Computed values

## CsAlSeS (Ama2)
r²SCAN50 results
computed smallest direct gap: 6.446 eV

## CaAgSCl (R$\bar{3}$m, rhombohedral), at the lattice parameters of CaAgSeCl
HSEsol results
computed band gap: 2.8 eV

## Hf$_4$PdHg intermetallic (P4/mmm, tetragonal)
r2SCAN results
density of states within about 0.2 eV of the Fermi level: 0.609 states/eV per atom

## Ti$_2$Au$_2$In$_3$Ga intermetallic (Fmmm, orthorhombic)
LDA results
density of states within about 0.4 eV of the Fermi level: 0.546 states/eV per atom

## RbKCaSnO$_4$ (P2/m, monoclinic)
WC results
remark: doubtful: it includes the strain energy of another functional's geometry
energy of mixing from K2CaSnO4 and Rb2CaSnO4 in the P2/m structure: -12.63 meV/atom

## ScNiBi intermetallic (F$\bar{4}$3m, cubic), at the lattice parameters of YNiBi
WC results
largest spin moment on one atom: 0.000 μB

## PdAu$_3$ intermetallic (Fmmm, orthorhombic)
HSE06 results
computed band gap: 0.0 eV

## CsScGeBr$_6$ (P312, trigonal), sheared by +3% between the [11$\bar{2}$0] and [0001] axes
HISS+SOC results
computed band gap: 4.3 eV